DFT results

| formula | theory | remark | upper bound on log10(reaction probability per collision) at 100 °C (high-pressure limit) | upper bound on log10(reaction probability per collision) at 200 °C (high-pressure limit) | upper bound on log10(reaction probability per collision) at 300 °C (high-pressure limit) | upper bound on log10(reaction probability per collision) at 400 °C (high-pressure limit) |
|---|---|---|---|---|---|---|
| ligand-exchange pathway from TiH₃Cl + BH₃ to TiH₄ + BH₂Cl in the gas phase | collision-limit rate theory on ωB97M-V//ωB97X-D3(BJ) | not checked against measurements; no saddle was found, and the real rate may be far lower; the pair may be trapped as a complex | -15.7 | -12.5 | -10.3 | -8.8 |
| ligand-exchange pathway from Sc(CH₃)Br₂ + Al(CH₃)₃ to Sc(CH₃)₂Br + Al(CH₃)₂Br in the gas phase | collision-limit rate theory on ωB97M-V//ωB97X-D3(BJ) | not checked against measurements; no saddle was found, and the real rate may be far lower; the pair may be trapped as a complex | -6.8 | -5.2 | -4.1 | -3.3 |
| ligand-exchange pathway from HfF₄ + Ga(CH₃)₃ to Hf(CH₃)F₃ + Ga(CH₃)₂F in the gas phase | collision-limit rate theory on ωB97M-V//ωB97X-D3(BJ) | not checked against measurements; no saddle was found, and the real rate may be far lower | -10.2 | -7.8 | -6.2 | -5.1 |
| ligand-exchange pathway from Hf(CH₃)Cl₃ + Al(CH₃)₃ to Hf(CH₃)₂Cl₂ + Al(CH₃)₂Cl in the gas phase | collision-limit rate theory on ωB97M-V//ωB97X-D3(BJ) | not checked against measurements; no saddle was found, and the real rate may be far lower | -2.4 | -1.7 | -1.3 | -1.0 |
| protonolysis reaction Nb(NH₂)₃F₂(g) + NH₃(g) → Nb(NH₂)₄F(g) + HF(g) | collision-limit rate theory on ωB97M-V//ωB97X-D3(BJ) | this method missed its lab check on rates; no saddle was found, and the real rate may be far lower | -14.6 | -11.6 | -9.6 | -8.1 |